Computed values

According to r2SCAN with HSE06 band edges, Sm on Dy's site in Dy2OS2 (Pnma) (site 4c at 0.04 0.25 0.21, in the growth that favours it most) has a formation energy (charge +1, Fermi level at VBM) of 0.04 eV and a formation energy (charge 0, Fermi level at VBM) of 0.14 eV. According to r2SCAN with HSE06 band edges, manganese on the hafnium site (Mn(Hf)) in HfGe₂O₆ (C2/c, monoclinic) (at the allowed chemical potentials that minimize its formation energy) (remark: further charges may be stable) has a formation energy (charge -1, Fermi level at VBM) of 4.17 eV and a formation energy (charge -2, Fermi level at VBM) of 8.50 eV. At the r2SCAN with HSE06 band edges level, magnesium on the copper site (Mg(Cu)) in kesterite Cu₂ZnGeS₄ (2c site (0, 0.5, 0.25), most favorable growth conditions for this defect) (remark: further charges may be stable) shows a formation energy (charge +1, Fermi level at VBM) of -0.17 eV. According to r2SCAN with HSE06 band edges, Mn on Ga's site in In3GaO6 (R-3) (site 3a at 0 0 0, in the growth that favours it most) (remark: further charges may be stable) has a formation energy (charge +1, Fermi level at VBM) of -2.75 eV.